Computed values

compound & case & functional & remark & exit angle of the transmitted H (from the normal) [degrees] & scattering angle of the transmitted H (from its incident direction) [degrees] \\
\hline
single-layer MoS$_{2}$ nanosheet & one impact of a neutral 25 eV H atom, incident along the normal, on a line that passes 1.44 Å from S at the top and 1.89 Å from S at the top, slab at 0 K & r²SCAN molecular dynamics & not checked against measurements; one trajectory, not a mean & 7 & 7 \\